DFT results

Compound; Space group; Method; Shortest bond length from Ge to its first coordination sphere [Å]; Maximum first-shell bond length around germanium [Å]
CoNiGeSi; P21; GGA-PBE; 2.401; 2.884